DFT results

## FeNaO2 in C2/m, +2% axial strain in the [001] direction
PET-OMat-S (machine-learned potential) results
remark: doubtful
energy relative to the unstrained cell: 2.007 meV/atom
uniaxial stress, positive in tension: 2.892 GPa

## LuO3Y in P63/mmc, -1.2% axial strain in the [0001] direction
MACE-MPA-0 (machine-learned potential) results
energy relative to the unstrained cell: 1.131 meV/atom
uniaxial stress, positive in tension: -2.040 GPa

## GeHfO10W2 in Pmm2, under biaxial strain of -1% in the (001) plane
GGA-PBEsol results
remark: doubtful
energy relative to the unstrained cell: 3.939 meV/atom

## CdS3SeZn3 in R3m, -1% axial strain in the [0001] direction
GGA-PBEsol results
energy relative to the unstrained cell: 0.728 meV/atom
uniaxial stress, positive in tension: -0.959 GPa

## Al2AsSb in R3m, sheared by +3% between the [1-100] and [0001] axes
PBE+D3(BJ) results
energy relative to the unstrained cell: 2.197 meV/atom
shear stress: 0.895 GPa

## CdPSe3 in R-3, under biaxial strain of -1% in the (0001) plane
PET-OMAD-S+D3(BJ) (machine-learned potential) results
energy relative to the unstrained cell: 1.417 meV/atom
mean in-plane stress, positive in tension: -1.027 GPa

## V3Mn in Cmmm, +2.4% uniaxial strain along [001]
PET-OMAD-S (machine-learned potential) results
energy relative to the unstrained cell: 2.594 meV/atom
uniaxial stress, positive in tension: 2.983 GPa

## AlAs2Ga in P3m1, under biaxial strain of +3.6% in the (0001) plane
CHGNet 0.3.0 (machine-learned potential) results
energy relative to the unstrained cell: 10.70 meV/atom
mean in-plane stress, positive in tension: 1.854 GPa

## Cu2Mg in I4/mmm, -3% axial strain in the [100] direction
PET-MAD-S 1.6 (machine-learned potential) results
energy relative to the unstrained cell: 1.063 meV/atom
uniaxial stress, positive in tension: -0.814 GPa

## BiClTe in P63mc, -0.75% axial strain in the [0001] direction
MACE-MPA-0+D3(BJ) (machine-learned potential) results
energy relative to the unstrained cell: 0.129 meV/atom
uniaxial stress, positive in tension: -0.172 GPa

## Ge2MoSi2W in Amm2, under biaxial strain of +0.5% in the (001) plane
GGA-PBE results
energy relative to the unstrained cell: 0.912 meV/atom
mean in-plane stress, positive in tension: 2.112 GPa

## CaF2Na2O in P4/mmm, under biaxial strain of +0.5% in the (001) plane
GGA-PBEsol results
energy relative to the unstrained cell: 0.092 meV/atom
mean in-plane stress, positive in tension: 0.509 GPa

## Cs2O in R-3m, +3% uniaxial strain along [1-100], other dimensions held
GGA-PBE results
energy relative to the unstrained cell: 1.610 meV/atom
uniaxial stress, positive in tension: 0.498 GPa

## Mg2SnSiO6 in R3, +3.6% uniaxial strain along [0001]
GGA-PBE results
energy relative to the unstrained cell: 9.079 meV/atom
uniaxial stress, positive in tension: 8.041 GPa

## Se2W, two-dimensional structure, biaxial strain ε∥ = -1.2%
GFN1-xTB (tight binding) results
energy relative to the unstrained cell: 4.123 meV/atom
mean in-plane stress, positive in tension: -1.744 N/m

## O2RhS2Sr2 in Imm2, under biaxial strain of +2% in the (001) plane
MACE-MPA-0 (machine-learned potential) results
remark: doubtful: it relaxed to a cell whose proportions differ from the given one's by over 8%
energy relative to the unstrained cell: 4.405 meV/atom
mean in-plane stress, positive in tension: 1.834 GPa